Computed values

compound & space group & case & expt. & method & remark & magnetic moment [μB/atom] \\
\hline
RuCo$_{4}$Ni$_{2}$ & Cm & -1.6% biaxial strain in the (010) plane & - & PBEsol & - & 1.0 \\
W₃ReSe₈ (tungsten rhenium selenide) & P-6m2 & uniaxial strain ε = +0.8% along [11-20] & - & LDA & - & 0.0 \\
SrV$_{2}$Al$_{2}$O$_{7}$ & P1 & - & - & r2SCAN & - & 0.3 \\
Fe2Co2Pd3 & I4mm & - & - & LDA & - & 1.4 \\
Mn$_{2}$Co$_{3}$Ni$_{3}$ & P4mm & - & - & SCAN & - & 1.8 \\
NiO & - & sheet, -2% biaxial strain in its plane & - & PBE & doubtful & 0.5 \\
W$_{3}$VS$_{8}$ & P$\bar{6}$m2 & - & - & PBE & - & 0.1 \\
TbCoAgB2 & I-4m2 & - & - & PBEsol & - & 1.2 \\
infinite-layer CaCoO$_{2}$ & P4/mmm & - & - & PBE & - & 0.5 \\
Cs2CuF6 & Fm-3m & - & - & PW91 & - & 0.1 \\
Mn3InC & Pm-3m & - & - & PBE & - & 1.7 \\
alpha-BiFeO$_{3}$ & - & - & BiFeO3 (perovskite): saturation moment per atom = 0.01 μB (in a saturating field, 5 K, weak ferromagnetism of canted antiferromagnet, epitaxial film, SQUID magnetometry) & rSCAN & - & 0.0 \\
Ca$_{2}$TiFeO$_{6}$ & P4/mmm & - & - & PBEsol & - & 0.3 \\
SrRuS3 & Pm-3m & - & - & LDA & - & 0.4 \\
dhcp Co & - & - & Co (hexagonal): saturation moment per atom = 1.715 μB (saturation moment at 0 K) & PBE & - & 1.6 \\
ramsdellite MnO$_{2}$ & Pnma & +3% biaxial strain in the (001) plane & - & PBE+U & - & 0.0 \\
RuNbO$_{4}$ & Cmmm & +2.4% biaxial strain in the (100) plane & - & PBE & - & 0.0 \\
CuCoPtNi & Pmmm & - & - & PBE & - & 0.7 \\
FeMn$_{3}$Zn$_{4}$ & P4/mmm & +2% biaxial strain in the (001) plane & - & PBEsol & - & 1.3 \\
Sr$_{2}$ZrRuO$_{6}$ & C2/m & +1% uniaxial strain along [100] & - & PBEsol & - & 0.2 \\
MoAu$_{7}$ & Im$\bar{3}$m & - & - & PBEsol & - & 0.4 \\
Lu$_{2}$Co$_{2}$Al & Fdd2 & - & - & PBE & - & 0.0 \\
Ti$_{2}$NbIr$_{2}$Ni & Pmma & - & - & PBE & - & 0.0 \\
NiCo5Pd2 & P3m1 & +3% biaxial strain in the (0001) plane & - & WC & - & 1.2 \\